DFT results

compound	case	functional	remark	result
Si₀.₅Ge₀.₅(100) (2×1) reconstruction with one Cl on each atom of the dimers	etch step (*Ge)GeCl3 + Cl(g) → *Ge• + GeCl4(g) (Cl• breaking the last Ge-Ge back bond; once the site has reacted with 2 Cl2), at a site where one Ge atom starts bonded to Cl at 2.17, Cl at 2.17, Cl at 2.18, Ge at 2.57 Å, 1.22 nm² cell	transition-state theory on RPBE//r2SCAN+rVV10	r2SCAN+rVV10 missed its lab check on barriers; a lower path may exist; includes the strain of a crowded layer; one random arrangement of the alloy; semilocal DFT tends to lower or remove radicals' barriers	log10 of the rate constant (s⁻¹) from the adsorbed state at 25 °C 5.1
Si(100)-(2×1) with OH-Si-Si-H dimers, all oriented the same way along the row	reaction O-H* + GaMe3 → O-GaMe2* + CH4 (first ligand exchange), 1.18 nm² cell	transition-state theory on ωB97M-V//r2SCAN+rVV10 with a CCSD(T) cluster correction	r2SCAN+rVV10 missed its lab check on barriers	log10 of the rate constant in s⁻¹ from the adsorbed state at 300 °C 4.3; log10 of the rate constant in s⁻¹ from the adsorbed state at 400 °C 5.6
α-cristobalite SiO₂(101) with 4.9 single Si-OH groups per nm²	reaction O-AlMeCl* + H2O + H2O → O-AlCl(OH)* + CH4 + H2O (co-reactant's ligand exchange; following O-H* + AlMe2Cl → O-AlMeCl* + CH4; the grafted Al is bonded to one O and one OH of the surface), 1.63 nm² cell	transition-state theory on rev-vdW-DF2//r2SCAN+rVV10	r2SCAN+rVV10 missed its lab check on barriers	log10 of the rate constant in s⁻¹ from the adsorbed state at 100 °C -0.2; log10 of the rate constant in s⁻¹ from the adsorbed state at 200 °C 2.4; log10 of the rate constant in s⁻¹ from the adsorbed state at 300 °C 4.0; log10 of the rate constant in s⁻¹ from the adsorbed state at 400 °C 5.2
β-Si3N4(0001) with 6.0 NH2 and 6.0 NH per nm²	reaction N-H* + SiMe3(NMe2) → N-SiMe2(NMe2)* + CH4 (first ligand exchange), 1.50 nm² cell	transition-state theory on r2SCAN+rVV10	this method missed its lab check on barriers	log10 of the rate constant in s⁻¹ from the adsorbed state at 100 °C -21.0; log10 of the rate constant in s⁻¹ from the adsorbed state at 200 °C -14.3; log10 of the rate constant in s⁻¹ from the adsorbed state at 300 °C -10.0; log10 of the rate constant in s⁻¹ from the adsorbed state at 400 °C -6.9
AlN(101̄0) surface terminated by one NH₂ per top-layer Al and one H per top-layer N	reaction N-AlEt2* + N2H4 → N-AlEt(NHNH2)* + C2H6 (co-reactant's ligand exchange; following N-H* + AlEt3 → N-AlEt2* + C2H6; the grafted Al is bonded to one N and one NH2 of the surface), 0.93 nm² cell	transition-state theory on rev-vdW-DF2//r2SCAN+rVV10	r2SCAN+rVV10 missed its lab check on barriers	log10 of the rate constant in s⁻¹ from the adsorbed state at 100 °C -3.6; log10 of the rate constant in s⁻¹ from the adsorbed state at 200 °C -0.3; log10 of the rate constant in s⁻¹ from the adsorbed state at 300 °C 2.0; log10 of the rate constant in s⁻¹ from the adsorbed state at 400 °C 3.5